Simulation summary

Task: estimate the r2SCAN result for Be1 Cu1 Ga1 Se3 in Cm (remark: signs depend on the cell's orientation).
Answer: Pockels coefficient r$_{33}$ -2.04 pm/V, Pockels coefficient r$_{11}$ 2.00 pm/V, Pockels coefficient r$_{31}$ -1.81 pm/V, Pockels coefficient r$_{53}$ -1.80 pm/V, Pockels coefficient r$_{21}$ -1.43 pm/V and Pockels coefficient r$_{62}$ -1.16 pm/V

Q: What does r2SCAN give for Cd1 Se5 Zn4 in I-4m2 (remark: signs depend on the cell's orientation)?
A: The Pockels coefficient r$_{51}$ is 2.92 pm/V and the Pockels coefficient r$_{13}$ is 2.72 pm/V.

Task: estimate the r2SCAN result for Nb3 O24 Y11 in P1 (remark: signs depend on the cell's orientation).
Answer: Pockels coefficient r$_{61}$ 0.58 pm/V, Pockels coefficient r$_{21}$ -0.54 pm/V, Pockels coefficient r$_{51}$ -0.49 pm/V, Pockels coefficient r$_{62}$ -0.43 pm/V, Pockels coefficient r$_{23}$ -0.17 pm/V and Pockels coefficient r$_{53}$ 0.11 pm/V

Q: What does r2SCAN and r2SCAN+rVV10 give for Be1 Cd4 Se5 in I-4 (remark: signs depend on the cell's orientation)?
A: The Pockels coefficient r$_{41}$ is -2.41 pm/V, the Pockels coefficient r$_{63}$ is -2.28 pm/V, the Pockels coefficient r$_{51}$ is -1.88 pm/V and the Pockels coefficient r$_{13}$ is -1.86 pm/V.